First-principles data

1. glassy InGaZnO4, In atom (bonded to 6 O; 3.93 Å from the defect) at interstitial H (charge -1; as H on metal; nearest metals Ga at 1.6 Å, Zn at 1.8 Å, Zn at 2.9 Å, Zn at 3.2 Å and Zn at 3.3 Å): LAK on r2SCAN geometries (remark: such values missed their lab check, which had only other elements; a learned potential made the glass; the structure isn't a minimum in HSE06; usually not the lowest form at this charge) indium-115 quadrupolar coupling C_Q 118 MHz